Q: What does DFT-r2SCAN give for the hexagonal Sn<sub>4</sub>Zn<sub>2</sub>Li<sub>3</sub>(0001) surface (space group No. 194)?
A: The surface energy is 0.6 J/m2.

Task: estimate the DFT-r2SCAN result for the monoclinic ScSbO<sub>4</sub>(010) surface (space group No. 13).
Answer: surface energy 1.3 J/m2

Q: What does DFT-r2SCAN give for the cubic Tl<sub>2</sub>WO<sub>6</sub>Te(210) surface (space group No. 198)?
A: The surface energy is 0.3 J/m2.

Task: estimate the DFT-PBEsol result for the (101) surface of Sn4As3Se (space group I4/mmm).
Answer: surface energy 0.5 J/m2

Q: What does DFT-r2SCAN give for the tetragonal NbZrBiPbO<sub>7</sub>(100) surface (space group No. 76)?
A: The surface energy is 0.7 J/m2.

Task: estimate the DFT-r2SCAN result for the orthorhombic Si<sub>10</sub>C<sub>9</sub>(010) surface (space group No. 21).
Answer: surface energy 2.2 J/m2

Task: estimate the r2SCAN+rVV10 result for the (010) surface of Sc3GeTe2 (space group Immm).
Answer: surface energy 0.7 J/m2

Task: estimate the r2SCAN+rVV10 result for the monoclinic AuIr<sub>9</sub>Zr<sub>10</sub>Ge<sub>2</sub>Sb<sub>8</sub>(15-3) surface (space group No. 8) (remark: may be polar).
Answer: surface energy 2.0 J/m2

Q: What does DFT-r2SCAN give for the orthorhombic Ti<sub>7</sub>ScNaO<sub>16</sub>(012) surface (space group No. 25) (remark: may be polar)?
A: The surface energy is 0.5 J/m2.

Task: estimate the DFT-r2SCAN result for the rhombohedral TcZr<sub>8</sub>(01-12) surface (space group No. 148).
Answer: surface energy 1.8 J/m2

Q: What does DFT-r2SCAN give for the orthorhombic SnPd<sub>5</sub>Mn<sub>2</sub>(010) surface (space group No. 55)?
A: The surface energy is 1.5 J/m2.

Task: estimate the DFT-r2SCAN result for the trigonal GaNi<sub>11</sub>Ge<sub>4</sub>Si<sub>2</sub>O<sub>24</sub>(01-11) surface (space group No. 164).
Answer: surface energy 1.2 J/m2